Simulation summary

| Crystal | Symmetry | System | Functional | Remark | Result |
|---|---|---|---|---|---|
| Ba3Fe4Zn2As4P2 | I4mm | - | r2SCAN | - | V/N 21.2 Å³/atom |
| AgCrVO4 | Pnma | - | r2SCAN+U | - | largest local moment 2.42 Bohr magnetons; spontaneous magnetization 0.64 T; ferromagnetic stabilization energy relative to the lowest competing magnetic order 10 meV per magnetic atom |
| Nb3N | Pnma | - | PBEsol+DMFT at 600 K with a fixed double counting, paramagnetic | - | DMFT spectral gap in the paramagnetic state 0.0 eV; m*/m_DFT from DMFT 1.10; Sommerfeld parameter γ per f.u. in dynamical mean-field theory (DMFT) 2.7 mJ/(mol K²); maximum DMFT instantaneous local moment √⟨m_z²⟩ 1.70 Bohr magnetons; largest long-lived local moment along one axis in paramagnetic DMFT 0.06 Bohr magnetons |
| Zr6N7 | P-4m2 | - | the learned potential PET-MAD, at its own relaxed structure and not DFT's | - | volume after relaxation with a machine learning potential 12.26 Å³/atom; E_f (MLIP energies, MLIP-relaxed geometries) -1.807 eV per atom; energy relative to competing phases from a machine-learning potential at its own optimized geometries 87 meV atom⁻¹ |
| RbN | C2/m | - | r2SCAN | - | heat of formation -0.06 eV per atom |
| MnFeSe2 | I-42d | - | HSE06 | - | theoretical band-gap energy 2.69 eV |
| CaIn2O2 | Cm | - | r2SCAN | - | total magnetic moment per atom 0.00 μB per atom |
| Nb2VMn3(01-15) surface | R-3m | - | r2SCAN | - | workfunction 4.04 eV |
| Co2B2O3Se3 | P3 | - | r2SCAN+rVV10 | - | crystallographic density Dx 4.73 g cm⁻³; energy above the lowest-energy combination of other phases 88 meV atom⁻¹; cohesive energy (E_coh) 5.30 eV per atom; total density of states (TDOS) at EF 0.15 per eV per atom |
| NiTi6N7 | C2/m | - | r2SCAN | - | modulus of rigidity 192 GPa; elastic modulus (E) 470 GPa |
| aluminium orthophosphate(101) surface | P2_1 | - | r2SCAN | - | γ_surf 0.74 J m⁻² |
| SrCrO2 | Cmcm | - | HSE06 | - | theoretical band-gap energy 2.99 eV |
| Cs4SnTe4 | I-42m | - | r2SCAN+rVV10 | - | theoretical band-gap energy 1.90 eV |
| CoNi2Zn | Fm-3m | - | r2SCAN | the magnetic order is undecided | largest local moment 2.01 Bohr magnetons; spontaneous magnetization 0.66 T; magnitude of the spin polarization at the Fermi level 40 %; ferromagnetic stabilization energy relative to the lowest competing magnetic order 3 meV per magnetic atom |
| BaLaSn2N3 | C2/m | - | r2SCAN | - | theoretical Eg^dir 0.44 eV |
| UTi | Pmma | (112) surface | PBEsol | - | workfunction 3.92 eV |
| Ca3N2 | R32 | - | r2SCAN | - | bulk modulus B0 73 GPa |
| Fe2PdSi2 | C2/m | - | r2SCAN | - | heat of formation -0.14 eV per atom |
| Cu4Fe2O5 | Pc | - | r2SCANh | - | largest local moment 3.65 Bohr magnetons; spontaneous magnetization 0.00 T; ferromagnetic stabilization energy relative to the lowest competing magnetic order -179 meV per magnetic atom |
| LaMnCoSi2(102) surface | P4/nmm | - | r2SCAN | - | workfunction 3.95 eV |
| RuAl2Sn4 | Cmcm | - | r2SCAN | - | total magnetic moment per atom 0.00 μB per atom |
| LaNbS4 | C2/c | - | r2SCAN+rVV10 | - | total magnetic moment per atom 0.00 μB per atom |
| Cs3GeTeS3(11-1) surface | C2/m | - | r2SCAN | - | γ_surf 0.13 J m⁻² |
| MgCo3Zn2 | P4/mmm | - | r2SCAN | - | heat of formation 0.02 eV per atom |
| TiVN2 | I4_1/amd | double counting: following, bands: pbesol, kelvin: 600 | PBEsol+DMFT at 600 K | - | spectral weight on magnetic ions normalised to the total at the poorer edge of the DMFT energy gap, assigned 0 if there is no gap or a broad band sets it 0.00 % |
| LaSc3S6 | P2_1/c | NM calculation | r2SCAN+rVV10 | - | V/N 22.0 Å³/atom |
| Nb5O7 | Cmmm | - | r2SCAN | - | crystallographic density Dx 6.52 g cm⁻³; energy above the lowest-energy combination of other phases 41 meV atom⁻¹; cohesive energy (E_coh) 6.82 eV per atom; total density of states (TDOS) at EF 0.18 per eV per atom |
| SrTa3O4 | P4mm | - | r2SCAN | - | V/N 13.6 Å³/atom |
| chlorine trifluoride | Cmc2_1 | - | HSE06 | - | theoretical band-gap energy 4.75 eV |
| Mg3TaO5 | Cm | - | r2SCAN | - | crystallographic density Dx 5.71 g cm⁻³; energy above the lowest-energy combination of other phases 91 meV atom⁻¹; cohesive energy (E_coh) 5.93 eV per atom |
| MnFeAl | P63/mmc | (11-23) surface | r2SCAN | perhaps lowered by a distortion | γ_surf 1.94 J m⁻² |
| Ti3MoN5 | Cm | - | r2SCAN | - | heat of formation -1.47 eV per atom |